Compound	Symmetry	Method	Remark	max. phonon frequency [cm-1]
Sr₃OsO₆	P1̄	r2SCAN	has imaginary modes; may be too low, without LO-TO splitting	768